DFT results

The (10-10) face of rhombohedral Nb2TaN3 (space group R32, #155) (film thickness 8.8 Å) was studied in rev-vdW-DF2, where its WF equals 4.39 eV.
The (110) surface of Fe5Co4Ni (space group P4/mmm) (4.0 Å film) was studied in WC, where its WF equals 4.57 eV.
Within r²SCAN, the (11-20) surface of HfZrNbN3 (space group P3m1) (6.4 Å film) is found to have a WF of 3.09 eV.
Within PBE, the (100) surface of BaYAs (space group I4/mmm) (6.7 Å film) is found to have a WF of 2.14 eV.